DFT results

r2SCAN meta-GGA predicts that Au7Pd5 (C2/m) has a net spin moment of 0.0 μ_B/atom.
r2SCAN meta-GGA predicts that Pd2Ca3O7(1 0 0) surface (Cmc21) has a r2SCAN molecular adsorption energy of H2 of -0.11 eV.
G₀W₀@HSE06 gives CuCd2GaSe4 (I-42m) (start: HSE06) a lowest direct HSE06+G0W0 bandgap of 1.29 eV and a difference between the lowest direct and fundamental band gaps (E_dir − E_g) from G₀W₀ on top of HSE06 of 0.00 eV.
r2SCAN meta-GGA predicts that ScSbO4 (Cmmm) has a bulk modulus B of 193 GPa.
r2SCAN meta-GGA gives MgLa2GeO6 (R-3) an electronic contribution to the dielectric constant of 4.38, a lowest optical phonon frequency ω_opt(Γ) of 49 cm^-1 and an ω_max(Γ) with LO–TO splitting of 722 cm^-1.
r2SCAN meta-GGA gives InGd3Si(0 1 0) surface (Cmmm) a surface energy γ of 1.1 J m⁻².
r2SCAN+rVV10 predicts that FeTe (Cmme) has a calculated minimum direct band gap of 0.48 eV.
r2SCAN meta-GGA predicts that Nb2Mg4O9 (P-3c1) has an ε_static (point-charge screening) of 13.0.